At the r²SCAN level, Sc₄O (Cmce) shows an average on-site IFC (Sc) of 106 N/m and an average on-site IFC (O) of 108 N/m.
At the r²SCAN level, BiCu₆O₈ (Fm-3m) shows an average on-site IFC (Bi) of 241 N/m, an average on-site IFC (Cu) of 220 N/m and an average on-site IFC (O) of 184 N/m.
At the r²SCAN level, BiIr2O6 (P-31m) shows a volume of 12.8 Å³/atom.
According to r²SCAN, LaY₇O₁₂ (C2/c) has a mean coefficient of linear thermal expansion at 1000 K of 8.1 ppm/°C and a mean coefficient of linear thermal expansion at 1300 K of 8.2 ppm/°C.
At the r²SCAN level, SrGeS2 (Pm) (at 600 K) shows a median MFP of heat-carrying phonons of 7.5 nm, a v_median of heat-carrying phonons of 2.5 km s⁻¹ and a median phonon scattering time for heat-carrying modes of 2.7 ps.
At the r²SCAN + spin-orbit coupling level, CdIn₂SiAs₄ (I-42m) (remark: The undoped crystal's own electrons and holes change the coefficient by 10 μV/K or more up to 10¹⁹ per cm³ at 900 K, and the second set's often at heavier doping and lower temperature too. Those values hang on the gap, and on giving electrons and holes the same relaxation time. r2SCAN usually makes a gap too narrow. HSE06 gives these bands a gap of 0.94 eV) shows a S (undoped, 600 K) of -387 μV K⁻¹ and a S (undoped, 900 K) of -249 μV K⁻¹.
According to r²SCAN + spin-orbit coupling, p-type carriers in ordered SnSe₀.₅S₀.₅ (Pmn2₁) (remark: The undoped crystal's own electrons and holes change the coefficient by 10 μV/K or more up to 10¹⁸ per cm³ at 900 K, and the second set's often at heavier doping and lower temperature too. Those values hang on the gap, and on giving electrons and holes the same relaxation time. r2SCAN usually makes a gap too narrow. HSE06 gives these bands a gap of 1.01 eV) has a S (600 K, doping 1e+18 cm⁻³) of 572 μV K⁻¹, a S (600 K, doping 1e+19 cm⁻³) of 374 μV K⁻¹, a S (600 K, doping 1e+20 cm⁻³) of 183 μV K⁻¹ and a S (600 K, doping 1e+21 cm⁻³) of 56 μV K⁻¹.
At the r²SCAN+U level, Mn₆OF₁₁ (C2) shows an average on-site IFC (Mn) of 179 N/m, an average on-site IFC (O) of 122 N/m and an average on-site IFC (F) of 89 N/m.
At the r²SCAN+U level, NiPtO3 (R-3) shows a per-axis rms displacement of Ni atoms from equilibrium at 298 K of 0.064 Å, a per-axis rms displacement of Pt atoms from equilibrium at 298 K of 0.049 Å and a per-axis rms displacement of O atoms from equilibrium at 298 K of 0.068 Å.
According to HSE06 + spin-orbit coupling, p-type carriers in Bi₆WO₁₂ (R-3) has a maximum PF/τ at 300 K of 9.0 ×10¹⁰ W/(m K² s), a maximum PF/τ at 600 K of 22 ×10¹⁰ W/(m K² s) and a maximum PF/τ at 900 K of 29 ×10¹⁰ W/(m K² s).
At the r²SCAN level, Ag₃Bi₃SnS₈ (R-3m) shows an electronic dielectric constant of 12.5, a lattice contribution to the permittivity ε_latt of 46.1, a RI of 3.54, a linear birefringence of 0.603, a normal-incidence reflectivity from ε_∞ of 0.313 and an electronic contribution to the polarizability of 66.2 Å³ per formula unit.
At the r²SCAN and r²SCAN+rVV10 level, La₃Au₃Bi₄ (I-43d) shows a highest polar LO phonon frequency of 134 1/cm.
According to HSE06 + spin-orbit coupling, p-type carriers in Rb₆OBr₄ (R-3c) (remark: The holes are so heavy that they may hop rather than move in bands, which the calculation assumes) has a S (600 K, doping 1e+18 cm⁻³) of 816 μV K⁻¹, a S (600 K, doping 1e+19 cm⁻³) of 617 μV K⁻¹, a S (600 K, doping 1e+20 cm⁻³) of 418 μV K⁻¹ and a S (600 K, doping 1e+21 cm⁻³) of 216 μV K⁻¹.
According to r²SCAN+rVV10, BaIn₂Te₂S₂ (Cccm) (at 300 K) has a median speed of heat-carrying phonons along the lowest-κ direction of 1.2 km s⁻¹ and a κ-weighted median phonon lifetime for transport along the least conductive direction of 16 ps.
At the r²SCAN+U level, KCoPO₄·H₂O (Pc) shows a per-axis rms displacement of K atoms from equilibrium at 298 K of 0.130 Å, a per-axis rms displacement of Co atoms from equilibrium at 298 K of 0.090 Å, a per-axis rms displacement of H atoms from equilibrium at 298 K of 0.172 Å, a per-axis rms displacement of P atoms from equilibrium at 298 K of 0.082 Å and a per-axis rms displacement of O atoms from equilibrium at 298 K of 0.110 Å.
According to r²SCAN, Hf2ON2 (I4/mmm) (remark: without LO-TO splitting) has an ω_max(Γ) of 800 1/cm.